titanium monosilicide (space group Cmmm), scandium replacing titanium (ScTi), 1 out of 16
functional: PBE
remark: doubtful: it includes the strain energy of another functional's geometry
substitution energy: 0.3 eV